Calculated properties

[r2SCAN] AgPdF4 (C2/m), (111)-oriented surface: surface energy = 0.40 J/m²
[r2SCAN] Ir6ZnGa5 (Immm): formation energy = -0.45 eV per atom
[r2SCAN+U] Zr11VO24 (P1) (remark: the magnetic order is undecided): magnetic moment = 0.03 μB per atom
[r2SCAN] CoNiBeSi (F-43m): formation energy = -0.50 eV per atom
[r2SCAN] W8Fe2Al (P4/nmm): density = 16.18 g/cm³, energy above competing phases = 59 meV/atom, cohesive energy = 6.97 eV/atom, states at Fermi level = 0.40 per eV per atom
[r2SCAN+rVV10] NaLi3TiTeSe3 (P21), (101)-oriented surface: surface energy = 0.32 J/m²
[r2SCAN] Ba2FeTiO6 (I4/mmm): volume = 12.7 Å³ per atom
[r2SCAN0] CsCl-type burnt lime: calculated band gap = 5.58 eV; vs measured: CaO (rocksalt, Fm-3m): band gap 6.9 eV
[r2SCAN] Mn2AuTe6 (Pbca): calculated band gap = 0.00 eV
[r2SCAN+rVV10] CsGdZnSe3 (Cmcm): magnetic moment = 0.00 μB per atom
[r2SCANh] Mg11PdW12O48 (P2): volume = 10.9 Å³ per atom
[HSE06] Ce15BiO32 (Im-3m): calculated band gap = 0.60 eV